Task: estimate the r2SCAN result for the (100) FeGeV₂ surface (space group Ama2) (terminated by a half layer of V, with VFeGe beneath).
Answer: surface energy 2.2 J m⁻²

Task: estimate the r2SCAN+rVV10 result for neutral v_{S} in Ge₂SSe (space group R3m) (S-rich growth conditions).
Answer: E_f 2.5 eV

Q: What does r2SCAN with HSE06 band edges give for Al_{Sn} in chalcopyrite As₂BeSn (at the defect's most favorable μ limit)?
A: The formation energy with the Fermi level at midgap is -0.16 eV.

Task: estimate the HSE06 result for the (100) surface of Ba2As2S5 (space group Pca21) (ending in S (out of AsS) over As (out of AsS), S, S, Ba2S, As2S, S, Ba2S, S, S, AsS, AsS, S, S, Ba2S, S, As2S, Ba2S, S, S, AsS, AsS and S, from the bulk band edges).
Answer: E_vac − E_VBM 5.7 eV